Calculated properties

formula; space group; case; method; remark; result
silanol-terminated alpha-cristobalite SiO2 (101) surface, 4.9 OH nm⁻², all single silanols; -; "etch step (*NH)3SiF + HF(g) + HF(g) → (*NH)2SiF2 + *NH2 + HF(g) (HF breaking the Si-N back bond, with a second HF as the proton's relay; NH in place of three of the site's O neighbours), cell area 1.63 nm²"; ωB97M-V//r2SCAN+rVV10; "r2SCAN+rVV10 missed its lab check on barriers; a higher saddle may lie on the way; the saddle covers only a later part of the step; the saddle covers only part of the step"; reverse barrier (from the adsorbed products) 0.38 eV
amorphous 2:3:1 indium-gallium-zinc oxide; -; "O atom (bonded to 2 In, 1 Ga and 1 Zn; to 1 In, 1 Ga and 1 Zn without the defect; 3.20 Å from the defect) at an O vacancy (charge 0; the missing O was bonded to 1 In, 1 Ga and 2 Zn; nearest metals Ga at 1.3 Å, Zn at 1.8 Å, Zn at 1.9 Å, In at 2.4 Å and In at 3.3 Å)"; HSE06 on r2SCAN geometries; "such values missed their lab check; a learned potential made the glass"; quadrupole coupling C_Q of ¹⁷O 3.68 MHz
a-As2Se3; -; reaction Se-Se + HF → Se-F + H-Se of one molecule with one Se-Se bond, at one 2.37 Å bond picked as typical, with the attacked Se bonded to 1 Se and 1 As, and the leaving Se to 1 Se and 1 As at an angle of 90° to the bond, before the molecule comes; r2SCAN+rVV10; a learned potential made the glass; "Bader charge of the attacked Se -0.18 e; Bader charge of the leaving Se -0.18 e"
monoclinic zirconium(IV) oxide; -; Si atom occupying a Zr lattice site adjacent to a Zr vacancy (Si_{Zr}–V_{Zr}), charge -4, C1 symmetry, local vibrational mode: the highest of 3, mainly a stretch of O-Si; HSE06 at r2SCAN's lattice; its lab check passed, but had no case like this; harmonic wavenumber 1086 cm-1
Re diffusion along the Mo(110)/β-Si3N4(0001) coincidence interface; -; 15:2 coincidence cell, rotation angle 19.5°, Si3N4 strained by 3.6% and 1.5%; PBEsol; "the same calculation in r2SCAN missed its lab check; an idealized interface"; "activation energy including any defect formation (along [-111]) 4.09 eV; activation energy including any defect formation (along [1-12]) 4.09 eV; activation energy in the easiest direction minus the bulk's -0.22 eV; activation energy in the easiest direction minus the bulk's, plus the segregation energy -0.67 eV"
amorphous In-Ga-Zn oxide (In:Ga:Zn = 1:3:2); -; "O atom (bonded to 1 In, 1 Ga and 2 Zn; 2.33 Å from the defect) at interstitial H (charge -1; as H on metal; nearest metals In at 1.9 Å, Ga at 1.9 Å, Zn at 2.0 Å, Ga at 3.1 Å and Ga at 3.3 Å)"; r2SCAN; "such values missed their lab check; a learned potential made the glass; usually not the lowest form at this charge"; "quadrupole coupling C_Q of ¹⁷O -1.35 MHz; field-gradient asymmetry η 0.71"
monoclinic hafnium(IV) oxide; P2_1/c; F atom occupying an O lattice site adjacent to an In atom occupying a Hf lattice site (F_{O}–In_{Hf}), charge -1, spin 1/2, on the O site with 3 Hf at a mean 2.08 Å, about C1 symmetry, nucleus: In with 6 O at 2.16 to 2.41 Å and 1 F at 2.28 Å, part of the defect and with the most spin; r2SCAN on HSE06 geometries; "this charge is never the stable one; the isotropic part lacks core polarization"; "isotropic ¹¹⁵In hyperfine coupling a 12319 MHz; axial ¹¹⁵In hyperfine coupling b (A∥ = a + 2b) 11.0 MHz"
β-Si3N4(10-10) covered with NH2 (4.5 nm⁻²) and NH (4.5 nm⁻²); -; loss peak (mostly the symmetric N-H stretch of hydrogen-bonded NH2 bonded to Si) in the infrared difference spectrum (after less before, reacting groups only, field normal to the surface, 20 cm-1 line width) of the step N-H* + Hf(NMe2)4 → N-Hf(NMe2)3* + HNMe2, simulation cell of 1.3 nm²; r2SCAN+rVV10; "such values missed their lab check in r2SCAN+rVV10; the product may have lower forms"; harmonic wavenumber 3422 cm-1
Ru(0001), with a quarter layer of O in hcp hollows (2×2); -; "band of the C-H stretch of CH bonded to two C and Pt (the higher in wavenumber of 2 such; 3 modes per cell) at the reacting site after the step Pt(MeCp)Me3 → Pt(MeCp)Me2* + Me*, 1.0 nm² cell"; PBEsol; "such values missed their lab check in r2SCAN+rVV10; the product may have lower forms"; harmonic wavenumber (intensity-weighted mean) 3147 cm-1
bare Mo(110); -; "band of the bend of CH bonded to two C and Mo (the 6th highest in wavenumber of 6 such; 2 modes per cell) at the reacting site after the step aniline → NHPh* + H* (aniline dissociates at a bond to H), 1.1 nm² cell"; r2SCAN+rVV10; "such values missed their lab check in r2SCAN+rVV10; the product may have lower forms"; "harmonic wavenumber of the band's lowest mode 678 cm-1; harmonic wavenumber of the band's highest mode 699 cm-1"
Ir(CH2CHCH2)3* + O* → Ir(CH2CHCH2)2* + CH2CH(CH2)O* on Ir(100); -; -; harmonic transition-state theory on RPBE//rev-vdW-DF2; only an estimate, as no saddle converged; "log10 of the forward rate constant in s⁻¹ (200 °C, per site at unit coverages) 10.2; log10 of the forward rate constant in s⁻¹ (300 °C, per site at unit coverages) 10.6; log10 of the forward rate constant in s⁻¹ (400 °C, per site at unit coverages) 10.9; log10 of the backward rate constant in s⁻¹ (300 °C, per site at unit coverages) -13.1"
amorphous 3:2:1 indium-gallium-zinc oxide; -; "O atom (bonded to 1 In and 2 Ga; 2.59 Å from the defect) at an O vacancy (charge 0; the missing O was bonded to 3 In and 1 Ga; nearest metals In at 1.9 Å, In at 2.1 Å, In at 2.4 Å, Ga at 2.4 Å and Ga at 3.7 Å)"; r2SCAN; "such values missed their lab check; a learned potential made the glass; it may ionize in a larger cell"; "quadrupole coupling C_Q of ¹⁷O 4.95 MHz; field-gradient asymmetry η 0.79"
otherwise bare Si0.5Ge0.5(001)-2×1 surface, biaxially strained by −2.0% to match the in-plane lattice of Si; -; "reaction OH* → O* + H* (decomposition of an adsorbed fragment; the group's H moves to a surface Si atom that is two bonds from its site, and its O atom bonds to a surface Ge atom that is bonded to its site) at the two atoms of one dimer (Si-OH and Si-H), surface supercell of 2.36 nm²"; rev-vdW-DF2//r2SCAN+rVV10; "not checked against measurements; one random arrangement of the alloy"; "reaction energy 0.26 eV; reaction energy (to the product, at the best site found) -0.67 eV"
Si–O bond cleavage in Si(OSiH3)(OH)F-OSiH3 (SiO2 cluster model) by HF with HCl in aqueous solution; -; microsolvated by 3 additional H2O, c(preassociated etchant) = 1 mol/L, associative path; ωB97M-V/SMD//B3LYP-D4; this method missed its lab check; electronic energy of the product complex relative to the separated reactants -61.3 kJ/mol
bixbyite diindium trioxide; -; Cr atom occupying an In lattice site (Cr_{In}), charge +2, spin 1/2, on the In site with 6 O at a mean 2.19 Å, about C2 symmetry, nucleus: In with 5 O at 2.14 to 2.17 Å, 3.47 Å from the atom with the most spin, mean of 2 alike; r2SCAN on HSE06 geometries; the isotropic part lacks core polarization; "isotropic ¹¹⁵In hyperfine coupling a 40.8 MHz; axial ¹¹⁵In hyperfine coupling b (A∥ = a + 2b) 1.07 MHz"
amorphous gallium-zinc oxide (1:1 Ga:Zn); -; "Zn atom (bonded to 4 O; 3.85 Å from the defect) at an O vacancy holding two H (charge +2; as one H on metal and a hydroxyl; the missing O was bonded to 2 Ga and 1 Zn; nearest metals Ga at 1.9 Å, Ga at 1.9 Å, Ga at 3.5 Å, Zn at 3.8 Å and Ga at 3.8 Å)"; LAK on r2SCAN geometries; "such values missed their lab check; a learned potential made the glass; includes a lasting rearrangement of the glass"; quadrupole coupling C_Q of ⁶⁷Zn 25.8 MHz
HfZrO4; Pc; Sc on Hf's site next to interstitial H, polar orthorhombic phase, Hf and Zr in alternate (001) planes, charge -1, spin 1/2, about C1 symmetry, nucleus: Zr with 7 O at 2.05 to 2.25 Å, 3.54 Å from the atom with the most spin; DD-PBE0 on HSE06 geometries; "hardly checked against measurements for such a metal; this charge is never the stable one; the orbital term is left out, and may be large; the isotropic part lacks core polarization"; axial ⁹¹Zr hyperfine coupling b (A∥ = a + 2b) 0.97 MHz
MoH2Cp2 adsorbed on Si-terminated tetragonal MoSi2(112) precovered with 3.0 (Cp) per nm²; -; A = 1.65 nm²; RPBE//rev-vdW-DF2; "the same calculation in rev-vdW-DF2 missed its lab check on clean surfaces; an adsorbed state may be short-lived; the search may have missed a lower arrangement of the layer; it binds differently on the clean surface"; change in adsorption energy from the clean surface (positive if weaker) 1.41 eV
interstitially incorporated O close to where an amorphous HfO2 film meets a single layer of MoS2; -; 0.1 Å into the monolayer MoS2 from interface 1, bonded to 1 S at charge 0, bonded to 1 H + 1 Hf at charge -2; HSE06+D3(BJ); "one site in one model; the defect moves or rebonds away from this site; this method missed its lab check; includes rebonding"; mass-weighted displacement ΔQ between the charge states (0/-2) 9.2 amu^½ Å
cobalt metal; Fm-3m; open [11-2] step on the (111) surface, non-reconstructed (354) vicinal slab, 1 ML step height, 9.8 Å terrace width; RPBE on rescaled PBEsol geometries; such dipoles came out smaller than the few measured ones; step dipole moment per period (positive if it lowers the work function) 0.422 D
clean (0001) face of α-Al2O3; -; one impact of a neutral 25 eV Ar atom, incident along the normal, on a line that passes 0.74 Å from O 0.1 Å below the top and 1.36 Å from Al at the top, slab at 0 K, depths below the host's highest atom, negative above it; r2SCAN molecular dynamics; "the total energy wasn't well conserved; one trajectory, not a mean"; "gain in potential energy (at 1.2 fs) -0.03 eV; gain in potential energy (at 7.1 fs) -0.04 eV; gain in potential energy (at 13 fs) 0.27 eV; gain in potential energy (at 18.9 fs) 2.78 eV; gain in potential energy (at 26.5 fs) 11.01 eV; gain in potential energy (at 43.7 fs) 15.37 eV"
HfO2 (polar orthorhombic Pca2₁) doped with Nd on 6.25% of the cation sublattice and charge-balanced by vacancies on 1.56% of O sites; -; (111) film, equibiaxial strain +2%, one SQS realization, cell contents Hf30Nd2O63; r2SCAN+rVV10; -; mean bond length of Nd 2.363 Å
Σ3 (111)[1-10] symmetric tilt grain-boundary diffusion of the substitutional Cu–vacancy pair, vacancy on Ni sites, in CsCl-type NiAl; -; -; RPBE; "not checked against measurements; a lower path may exist"; "migration barrier (along [1-10]) 2.20 eV; migration barrier (along [11-2]) 2.20 eV; migration barrier in the easiest direction minus the bulk's -0.21 eV; migration barrier in the easiest direction minus the bulk's, plus the segregation energy -0.59 eV"
amorphous Ga-Zn oxide (Ga:Zn = 2:1); -; "O atom (bonded to 3 Zn; 3.56 Å from the defect) at interstitial H (charge +1; as a hydroxyl; nearest metals Ga at 2.4 Å, Zn at 2.4 Å, Ga at 2.6 Å, Ga at 3.1 Å and Ga at 3.3 Å)"; r2SCAN; "such values missed their lab check; a learned potential made the glass"; "quadrupole coupling C_Q of ¹⁷O 4.33 MHz; field-gradient asymmetry η 0.35"
hydrolytic cleavage of the Si-C linkage of SiF3-CH2F by H3O⁺(aq) (cluster model, low-k film as deposited or plasma-treated); -; 3 additional explicit water molecules, 1 M etchant, associative mechanism; ωB97M-V/SMD//B3LYP-D4; "this method missed its lab check; the change with temperature is unreliable; probably too high, as the hydronium must stay beside the bond"; "Gibbs energy barrier at 80 °C (largest rise from the reactants or any minimum reached first) 182.0 kJ/mol; log10 of the Eyring rate per bond in s⁻¹ (80 °C, 1 mol/L of etchant) -14.0; Gibbs energy barrier at 160 °C (largest rise from the reactants or any minimum reached first) 199.4 kJ/mol; log10 of the Eyring rate per bond in s⁻¹ (160 °C, 1 mol/L of etchant) -11.1"
Be-doped rock-salt CaO (4 Be replacing Ca in 16 formula units); -; stress-free P1 structure, one SQS configuration, axes of the pseudocubic cell with a ≤ b ≤ c; LDA; not checked against measurements; "lattice constant a 4.610 Å; lattice constant b 4.652 Å; lattice constant c 4.677 Å; volume per formula unit 24.99 Å³; largest deviation of a cell angle from 90° 4.2 degrees"
pristine (110) facet of Ta; -; ordered monolayer of the sulfonic acid C4H10O3S (R-SO3H → RSO3* + ½ H2, R = butyl), molecular coverage 3.72 nm⁻², 2 per periodic cell; BEEF-vdW on rev-vdW-DF2 geometries; not checked against measurements; "reaction energy per molecule (from the uncoated surface and the gas, negative if favourable) -2.37 eV; work function of the uncoated surface 5.01 eV"
α-quartz germanium(IV) oxide; -; Pd at an interstitial site (Pd_{i}); r2SCAN with HSE06 band edges; "a lower state may be missing; an unsure finite-size correction; such peaks were too low in GaN"; emission peak if radiative (electron capture at charge +2) 2.20 eV
Al; Fm-3m; randomly placed Ar atoms on Al sites, 2.9 per 100 lattice sites; PBEsol; many defects may have changed form on relaxing; "density 2.71 g/cm³; volume change from the perfect crystal with as many sites (uncertain by 0.5 points or more) 3.4 %"
polar orthorhombic (Pca21) HfO2 with Gd on 12.5% of the cation sites and compensating vacancies on 3.12% of the O sites; -; (111) film at +2% biaxial strain, one quasi-random Hf28Gd4O62 cell, uniform polarization reversal with oxygen crossing the cation planes, through Pbcm; HSE06 on r2SCAN+rVV10 geometries; not checked against measurements; switching barrier 214.0 meV per formula unit
cubic strontium titanium trioxide; Pm-3m; Gd atom occupying a Ti lattice site (Gd_{Ti}), chemical potentials referenced to the elemental phases; HSE06; "a hybrid suits this metal reservoir poorly; the guest's 4f shell is frozen; not checked against measurements"; "formation energy with Fermi level in mid gap 2.80 eV; most stable charge with Fermi level in mid gap -1 e; formation energy with Fermi level at valence band top (charge +1) 3.10 eV; formation energy with Fermi level at valence band top (charge -1) 4.47 eV"
Mg diffusion along the Cu(111)/Ti-terminated TiN(111) coincidence interface; -; 4:3 coincidence cell, rotation angle 30°, TiN strained by -2.4% and -2.4%; RPBE; "the same calculation in r2SCAN missed its lab check; an idealized interface"; "activation energy including any defect formation (along [-101]) 1.30 eV; activation energy including any defect formation (along [1-21]) 1.30 eV; activation energy in the easiest direction minus the bulk's -0.25 eV; activation energy in the easiest direction minus the bulk's, plus the segregation energy -0.31 eV"